At the r²SCAN on HSE06 geometries level, Zr on Y's site next to a vacancy of O in cubic Y2O3 (Ia-3) (charge 0, spin 1/2, on the Y site with 6 O at a mean 2.28 Å, about C1 symmetry) shows a sum of O atomic spin populations of 0.32 electrons, a sum of Y atomic spin populations of 0.52 electrons and a sum of Zr atomic spin populations of 0.15 electrons.

At the PBEsol on HSE06 geometries level, La on Zr's site next to W on Hf's site in HfZrO4 (Pc) (polar orthorhombic phase, Hf and Zr in alternate (001) planes, charge -2, spin 3/2, about C1 symmetry, nucleus: O with 1 Hf at 2.03 Å and 2 Zr at 2.04 to 2.15 Å, 2.85 Å from the atom with the most spin) (remark: the sign means little, as η is near 1) shows a ¹⁷O C_Q of 0.90 MHz.

According to DFT-PBEsol, randomly placed Ga atoms on Al sites in Al3Sc (Pm-3m) (25.0 per 100 lattice sites, or 33% of the Al sites) has an electronic density of states at the Fermi energy, N(E_F) of 0.36 states/(eV atom).

According to DD-PBE0 on HSE06 geometries, a Mg_Al-Zn_Al pair in alpha-alumina (charge +1, spin 3/2, about C1 symmetry, nucleus: Mg with 6 O at 1.93 to 2.33 Å, part of the defect, 2.33 Å from the atom with the most spin) (remark: the isotropic part lacks core polarization) has a ²⁵Mg Fermi contact term a_iso of 1.09 MHz and a ²⁵Mg axial hyperfine parameter b (A∥ = a + 2b) of -0.26 MHz.

According to r²SCAN+rVV10, CO on the bare silver (111) surface (0.87 intact molecules per nm²) has a distortion energy of the surface on adsorption of 0.02 eV, a molecular deformation energy on adsorption of 0.00 eV, an interaction energy of the strained adsorbate and surface in the distortion/interaction analysis of -0.39 eV, a change in nonlocal dispersion energy on adsorption of -0.15 eV, a change in zero-point vibrational energy on adsorption of 0.03 eV and a largest harmonic wavenumber of the adsorbed species of 2107 cm-1.

At the r²SCAN+rVV10 level, the reaction 1/2 O2(g) → O(surface) on initially unpassivated iridium (111) surface with oxygen adsorbed to an areal density of 5.2 atoms/nm² (0.76 nm^2 surface supercell) (remark: this method missed its lab check) shows a mean differential reaction energy over the range from zero to this coverage of -1.89 eV and a mean reaction energy between 3.9 nm⁻² and this coverage of -1.79 eV.

At the DFT-PBEsol level, a supported Bi_2 cluster on bare GaAs(110) (lowest-energy structure found, unreacted with the surface) (remark: the same calculation in r2SCAN+rVV10 missed its lab check) shows an energy gain per atom on clustering of isolated adatoms (positive if clustering is favorable) of 0.33 eV, a dissociation energy for loss of one atom as an isolated adatom of 0.66 eV and a cluster binding energy per atom with respect to atoms in vacuum (> 0 if bound) of 2.46 eV.

At the HSE06 on r²SCAN geometries level, an O atom (bonded to 3 Ga at 1.84 to 1.95 Å) in a-InGaO (In:Ga = 1:5) (undefected host, quenched structure no. 6) (remark: such values missed their lab check; a learned potential made the glass) shows a ¹⁷O QCC (C_Q) of 5.60 MHz.